aqueous [MoO(H3SiO4)(OH)2(H2O)2] (distorted octahedral, doublet, ligand bound by 1 O, protonated at O ×3; ligand, in any protonation state: silicate) was studied in B3LYP-D4/C-PCM with no outer waters, where its bond length from Mo to the ligand's O equals 1.998 Å, its bond length from Mo to oxo equals 1.686 Å, its shortest bond length from Mo to hydroxide equals 1.937 Å, its longest bond length from Mo to hydroxide equals 1.950 Å, its shortest bond length from Mo to water equals 2.158 Å and its longest bond length from Mo to water equals 2.620 Å.